Computed values

At the PBE0-D3(BJ) on r2SCAN+rVV10 geometries level, the reaction As-Se + HF → As-F + H-Se of one molecule with one As-Se bond in non-crystalline As2Se3 (breaking one 2.49 Å bond, chosen for its low saddle-point energy, between an attacked As with 3 Se ligands and a leaving Se linking 2 As at an angle of 90°) (remark: a learned potential made the glass) shows a calculated HOMO–LUMO gap at Γ of the initial molecule-free cell of 2.72 eV, a calculated zone-center band gap of the supercell with the intact molecule next to the reaction site of 2.69 eV, a calculated zone-centre energy gap of the cell at the reaction's saddle point of 2.62 eV and a calculated Eg (supercell, Γ, product state) of 2.69 eV.
At the HSE06 on r2SCAN geometries level, an O atom (bonded to 3 Ga and 1 Zn; 2.50 Å from the defect) at an O vacancy holding one H (charge -1; as H on metal; the missing O was bonded to 2 Ga; nearest metals Ga at 1.9 Å, Ga at 2.3 Å, Zn at 2.6 Å, Ga at 2.9 Å and Zn at 3.0 Å) in amorphous phase of In-Ga-Zn-O with 1:4:1 cation stoichiometry (remark: such values missed their lab check; a learned potential made the glass; metals trap two of the electrons, and in HSE06 such forms are almost never as stable as charge +1) shows a ¹⁷O quadrupole coupling C_Q (eQV_zz/h) of 2.02 MHz.
According to RPBE//rev-vdW-DF2, the SiH3N(CH3)2* → N(CH3)2* + SiH3* step on a mixed Ru/Si-terminated CsCl-type RuSi(110) slab carrying 14.4 extra Si atoms per nm² (surface cell area 0.97 nm²) (remark: the reactant is unbound in this method, so this means little) has an activation energy from the adsorbed reactant of 0.64 eV.
At the ωB97M-V/SMD//B3LYP-D4 level, the intermediate in the aqueous cleavage of the Si-N bond of Si(NHSiH3)2(NH2)-NH2 (a cluster model of silicon nitride) by H3PO4 with H3O⁺ (3 further explicit waters, etchant at 1 mol/L, its parts already together, associative path; at this point: adduct) shows a WBI of the Si–N bond to the leaving group of 0.43, an IAO net charge q(Si) of the central atom of 1.74 e, a net atomic charge of the leaving N from IAO population analysis of -0.77 e and a WBI(Si–O, new bond) of 0.50.
At the GGA-PBEsol level, perovskite SrHfO3 with 1 La for Sr and 1 K for Sr in 8 formula units (lowest arrangement found, stress-free, space group Pm, pseudocubic axes a ≤ b ≤ c, single domain at 0 K and fixed strain) (remark: the same calculation in r2SCAN+rVV10 missed its lab check) shows an average total (electronic + ionic) dielectric constant of 29.6, an εa(0) of 29.9, a static dielectric tensor component εbb of 31.2 and a c-axis static dielectric constant of 27.6.
According to r²SCAN, a Si dangling bond (backed by three Si) with P in place of the Si near the interface of nitrided SiO2 on Si(001) (1.4 Å into the Si from interface 1) (remark: one site in one model; shallow levels aren't counted) has a q for all EF within the Si band gap of 0.00 e.
According to ωB97M-V/SMD//B3LYP-D4, the Si(OH)3-Ge(SiH3)3 SiGe cluster at the second transition state of aqueous H2O2 oxidation of its Si-Ge bond (3 further explicit waters, etchant at 1 mol/L, multistep oxidation; at this point: Ge-O forms, Si-Ge breaks, O-O breaks and 2 H transfers) has a WBI of the Si–Ge bond to the leaving group of 0.55, an IAO net charge q(Si) of the central atom of 1.70 e and a net atomic charge of the leaving Ge from IAO population analysis of -0.39 e.
According to r²SCAN, an O atom (bonded to 1 Ga and 2 Zn; 2.66 Å from the defect) at interstitial H (charge -1; as H on metal; nearest metals Ga at 1.6 Å, Zn at 1.7 Å, Zn at 2.8 Å, Ga at 3.1 Å and Zn at 3.4 Å) in amorphous ternary oxide containing gallium and zinc in a mole ratio of 1 to 2 (remark: not checked against measurements; a learned potential made the glass; usually not the lowest form at this charge; includes a lasting rearrangement of the glass; without the cell's charged background, about 0.2 eV higher per unit of positive charge; with the core hole its sign may differ) has an initial-state ΔBE(O 1s) vs. the O mean in the defect-free film of -0.67 eV and an initial-state ΔBE(O 1s) vs. the same atom without the defect of -0.36 eV.
At the r2SCAN with HSE06 band edges level, the point defect Fe_La in hexagonal La2O3 (P-3m1) (optimal growth conditions for doping, Fe at -3.12 eV and La at -7.53 eV on a chemical-potential scale where the pure elements are 0) (remark: not checked against measurements) shows a defect formation energy ΔHD,q (q = +3, EF = EV) of -1.57 eV, a defect formation energy ΔHD,q (q = +2, EF = EV) of -0.70 eV, a defect formation energy ΔHD,q (q = +1, EF = EV) of 0.28 eV, a defect formation energy ΔHD,q (q = 0, EF = EV) of 1.26 eV, a defect formation energy ΔHD,q (q = -1, EF = EV) of 4.59 eV and a defect formation energy ΔHD,q (q = -2, EF = EV) of 8.82 eV.
At the CCSD(T)//ωB97X-D3(BJ) level, gaseous AlMe(NiPr2) (name: (diisopropylamido)(methyl)aluminium) (remark: not checked against measurements) shows an IP_vert of 6.83 eV, a first adiabatic ionization energy of 5.56 eV, an EA_vert of 0.69 eV, an adiabatic electron affinity EA_ad of 1.06 eV and a first VDE of the corresponding monoanion of 1.33 eV.
According to r2SCAN+rVV10, the band of the antisymmetric C-H stretch of CH3 bonded to N (the lower in wavenumber of 2 such; 2 modes per cell) at the reacting site before the step N-Hf(NH2)(NEtMe)2* + NH3 → N-Hf(NH2)2(NEtMe)* + HNEtMe (earlier: Hf(NEtMe)4 binds at N-H and loses NEtMe as HNEtMe, then NH3 replaces the grafted group's NEtMe with NH2, releasing HNEtMe) on β-Si3N4(0001) with 6.0 NH2 and 6.0 NH per nm² (1.5 nm² cell) (remark: not checked against measurements) has a per-cell infrared absorption intensity for light polarized normal to the surface of 51 km/mol.
According to r²SCAN, the recoil ejection of Cl from the surface of amorphous InGaZnO4 slab, bare before 1.7 HCl per nm² were added (PKA: Cl with 1 Cl–Ga bond to the surface, depth from topmost atom: 0.61 Å, direction: outward normal, cell: 1.16 nm², temperature: 0 K) (remark: a learned potential made the glass) has a pre-recoil Cl–Ga bond distance between the kicked species and the surface of 2.15 Å, a pre-kick Bader charge of the kicked Cl of -0.59 e and a mean partial charge from Bader analysis on the gallium attached to it before momentum transfer of 1.78 e.
At the RPBE//rev-vdW-DF2 level, CH3CNC(CH2)CH2* on Al/Cu-terminated θ-CuAl2(101) (remark: the same calculation in rev-vdW-DF2 missed its lab check) shows an energy of formation from CH4(g), NH3(g) and H2(g) of 7.17 eV.
According to G0W0@ωB97X-D3(BJ)//ωB97X-D3(BJ), gaseous PH2Cl (name: chlorophosphine) has a negative of the energy of occupied level 1 relative to vacuum, counted from the highest, degenerate levels grouped of 10.3 eV, a negative of the energy of occupied level 2 relative to vacuum, counted from the highest, degenerate levels grouped of 11.8 eV, a negative of the energy of occupied level 3 relative to vacuum, counted from the highest, degenerate levels grouped of 12.8 eV, a negative of the energy of occupied level 4 relative to vacuum, counted from the highest, degenerate levels grouped of 14.5 eV and a negative of the energy of occupied level 5 relative to vacuum, counted from the highest, degenerate levels grouped of 14.8 eV.
At the r²SCAN level, Ni2Al3 (P-3m1) (D5₁₃ lattice, sheared in [0001] on (11-20) with the cell free to relax all other stresses) (remark: the indices depend on the axes' setting, which may be turned 180° about c from the usual one) shows a τ_true at shear strain γ = 1.4% of 1.45 GPa, a τ_true at shear strain γ = 3.5% of 3.56 GPa, a τ_true at shear strain γ = 7% of 6.87 GPa, a τ_true at shear strain γ = 10.5% of 9.87 GPa, a τ_true at shear strain γ = 14% of 12.3 GPa and a τ_true at shear strain γ = 17.5% of 14.0 GPa.
According to r2SCAN molecular dynamics, the recoil ejection of H from the surface of Si(111) surface capped with one H per outermost atom and then modified by adding HCl at an areal density of 0.9 nm⁻² (3.593 eV primary knock-on atom H in the topmost position, 1 H–Si bond to the slab, directed along the normal toward vacuum, 1.15 nm² cell, 0 K, one simulation) has a strongest attractive force pulling the hydrogen atom back towards the surface of 2.92 eV/Å, an upward displacement of the H atom at maximum force of 0.53 Å, an exit angle relative to the surface normal as the hydrogen breaks free of 0 °, a kinetic energy of H parallel to the surface at the moment of escape of 0.00 eV, a slab kinetic energy at the moment of H escape of 0.03 eV and a maximum displacement magnitude among slab atoms when the H recoil has just cleared the surface of 0.06 Å.
At the HSE level, Hf0.5Zr0.5O2:(Y,P) in the polar Pca2₁ phase, on 6.25% and 6.25% of cation sites respectively (stress-free, one Hf14Zr14Y2P2O64 SQS, monodomain, 1 = long axis, 3 = polarization direction with fluorite as the nonpolar reference) (remark: not checked against measurements; functionals disagree widely) shows a d33 of 1.1 pm/V and an effective piezoelectric coefficient d33,f of a clamped film along c of -3.52 pm/V.
According to r²SCAN, an In atom (neighbours O at 2.07, 2.22, 2.24 and 2.29 Å; H at 1.78 Å; nearest metal In at 3.29 Å; 1.78 Å from the defect) at an O vacancy holding two H (charge +2; as one H on metal and a hydroxyl; the missing O was bonded to 3 In and 1 Zn; nearest metals In at 2.0 Å, Zn at 2.3 Å, In at 2.4 Å, In at 2.8 Å and Zn at 2.8 Å) in amorphous phase of In-Ga-Zn-O with 2:1:3 cation stoichiometry (remark: such values missed their lab check, which had only other elements; a learned potential made the glass) has a ¹¹⁵In quadrupole coupling C_Q (eQV_zz/h) of -447 MHz and a quadrupole asymmetry parameter η of 0.42.
According to PBEsol (partly with r2SCAN force constants) + T-matrix and Boltzmann transport, the point defect W_Ge in rutile GeO2 (P4_2/mnm) (defect charge +2, conc. 1E20 cm-3, temp. 300 K, relaxation-time approx., w/o free-carrier scattering) (remark: the same calculation in r2SCAN missed its lab check on dopants that give free carriers; the defect's scattering is probably a little low; rough, as a distortion around the defect is nearly unstable) has a frequency up to which the spectral thermal conductivity integrates to 50% of κ_lat of 3.7 THz and a mean free path below which phonons carry 50% of the heat of 40 nm.
At the r2SCAN ΔSCF level, an O atom (of a hydroxyl; neighbours Ga at 2.04 Å (which has 5 O), In at 2.23 Å (6 O), In at 2.32 Å (6 O); H at 0.969 Å; 0.97 Å from the defect) at interstitial H (charge -1; as a hydroxyl; nearest metals Ga at 2.5 Å, In at 2.7 Å, In at 2.9 Å, In at 2.9 Å and In at 3.0 Å) in amorphous In-Ga-Zn oxide (In:Ga:Zn = 3:2:1) (remark: a learned potential made the glass; it may ionize in a larger cell; metals trap two of the electrons, and in HSE06 such forms are almost never as stable as charge +1; includes a lasting rearrangement of the glass; without the cell's charged background, about 0.2 eV higher per unit of positive charge) shows an O 1s XPS binding energy shift vs. the mean over O atoms in the defect-free film of 1.75 eV.
At the transition-state theory with Eckart tunneling on CCSD(T)//ωB97X-D3(BJ) level, the ligand redistribution RhCl(CO)2(g) + SiF4(g) → RhF(CO)2(g) + SiClF3(g) (remark: not checked against measurements; in ωB97M-V at 300 °C it's limited by the products' separation, so only an upper bound; overstated, as the saddle lies below the reactants; its basis overbinds saddles with such heavy atoms, so the barrier is probably too low) shows a decadic logarithm of the reaction rate constant in cm³ per molecule per second at 100 °C in the high-pressure limit of -26.9, a decadic logarithm of the reaction rate constant in cm³ per molecule per second at 200 °C in the high-pressure limit of -23.0, a decadic logarithm of the reaction rate constant in cm³ per molecule per second at 300 °C in the high-pressure limit of -20.4 and a decadic logarithm of the reaction rate constant in cm³ per molecule per second at 400 °C in the high-pressure limit of -18.6.
At the PBEsol on HSE06 geometries level, an Al_Zr-Sc_Zr pair in monoclinic ZrO2 (P2_1/c) (charge -1, spin 1/2, about C1 symmetry, nucleus: Al with 6 O at 1.86 to 2.05 Å, part of the defect, 2.05 Å from the atom with the most spin) (remark: this charge is never the stable one; the isotropic part lacks core polarization) shows an isotropic component of the aluminum-27 hyperfine interaction of -19.0 MHz and a ²⁷Al dipolar hyperfine coupling b (A∥ = a_iso + 2b) of 0.61 MHz.
At the DD-PBE0 on HSE06 geometries level, a La_Hf-La_Hf pair in HfSiO4 (I4_1/amd) (charge 0, spin 1, about C1 symmetry, nucleus: Hf with 8 O at 2.03 to 2.30 Å, 2.09 Å from the atom with the most spin) (remark: the defect's images may have set the spin's place) shows an integrated spin magnetization in the atom's Voronoi volume of -0.013 electrons.
At the r²SCAN level, a Ga atom (bonded to 4 O at 1.84 to 1.89 Å) in amorphous phase of In-Ga-Zn-O with 1:3:6 cation stoichiometry (melt-quench model no. 7, without defects) (remark: such values missed their lab check; a learned potential made the glass) shows a ⁷¹Ga quadrupolar coupling constant C_Q of 16.8 MHz and a quadrupole asymmetry parameter η of 0.51.
According to HSE, an Al_Hf-V_O pair in HfO2 (Pca2_1) (charge +2, spin 1/2, on the O site with 4 Hf at a mean 2.18 Å, about C1 symmetry, nucleus: O with 3 Hf at 2.05 to 2.25 Å, 2.62 Å from the atom with the most spin) (remark: the electron may be partly the host's own) has a smallest-magnitude principal value of the ¹⁷O hyperfine tensor of -4.33 MHz, an intermediate-magnitude principal value of the ¹⁷O hyperfine tensor of -4.60 MHz, a ¹⁷O principal hyperfine coupling constant (largest in magnitude) of -36.7 MHz and a core spin-polarisation contribution to A_iso(¹⁷O) of 8.96 MHz.
According to r²SCAN, helium interstitial at the 30-degree Si-core basal-plane Shockley partial in SiC (P6_3mc) (4H polytype, Burgers vector 1/3⟨1-100⟩, line along ⟨11-20⟩, glide plane (0001), core structure: glide set, with its core atoms paired along the line, one defect per 12.3 Å of line) (remark: this method missed its lab check in Si) has a dislocation binding energy of the defect with charge 0, positive if attractive of 0.63 eV.
At the r2SCAN with a full core hole level, an O atom (neighbours Zn at 1.84 Å (which has 3 O), Zn at 1.96 Å (4 O), Zn at 1.96 Å (4 O), Zn at 2.21 Å (5 O)) in amorphous ternary oxide containing indium and zinc in a mole ratio of 1 to 5 (pristine structure from quench run 6, 1 eV line broadening, absolute energy scale set by the measured peak of ZnO) (remark: such values missed their lab check; a learned potential made the glass) shows a X-ray absorption onset E_onset at the O K edge (0.25 Mb criterion) of 531.84 eV, a spectral centroid Ec of the oxygen K-edge absorption in the range 528 to 548 eV of 539.01 eV, an E_peak (O K-edge XAS, peak 1 of 2) of 534.4 eV and an O K-edge photoabsorption peak location (no. 2 of 2) of 544.1 eV.
According to r2SCAN+rVV10, monolayer TiOF2 in the NbOI2 structure (zero polar displacement, clamped to the polar-phase cell) (remark: not checked against measurements; the polar form is unstable) has a total energy minus that of the polar form of 205.00 meV per 8-atom cell.
At the ωB97M-V//r2SCAN+rVV10 level, the reaction Ti* + 4 CH3COOH(g) → Ti vacancy holding 4 H + Ti(CH3COO)4(g) at a top Ti atom (originally bonded to 5 O) on bare anatase TiO2(101) (1.55 nm² surface cell) (remark: r2SCAN+rVV10 missed its lab check on which materials etch; the last uptake includes an O atom's return to its site) shows an overall reaction energy, normalized per atom removed of -0.94 eV.
According to G0W0@ωB97X-D3(BJ)//ωB97X-D3(BJ), gaseous SnF3(NH2) (name: amidotrifluorotin) (remark: not checked against measurements) has a negative of the energy of occupied level 8 relative to vacuum, counted from the highest, degenerate levels grouped of 18.9 eV, a negative of the energy of occupied level 9 relative to vacuum, counted from the highest, degenerate levels grouped of 28.0 eV and a negative of the energy of occupied level 10 relative to vacuum, counted from the highest, degenerate levels grouped of 36.3 eV.
According to one-shot HSE06 on r2SCAN+rVV10 orbitals and geometries, an unsupported 3-cation-layer slab model of the (10-10) surface of α-Ga2O3 (corundum, R-3c) (5.0 x 5.0 x 13.4 Å reference cell for hkl, uncovered surfaces) (remark: not checked against measurements; the film left that phase as it relaxed, and what it became depends on the search) has a surface excess energy per unit area relative to the parent crystal, averaged over both sides of 1.136 J/m² and an E − E_bulk (β, C2/m) of 864.9 meV per cation.
At the r2SCAN+rVV10 on rev-vdW-DF2 geometries level, an ordered monolayer of the thiol C12H10S (R-SH → RS* + ½ H2, R = biphenyl-4-yl) on bare Co(0001) (4.76 molecules per nm², 2 per cell) (remark: not checked against measurements) shows a reaction energy per molecule relative to the uncoated surface and gas-phase molecules (negative = favorable) of -2.36 eV and a φ (uncoated substrate) of 5.11 eV.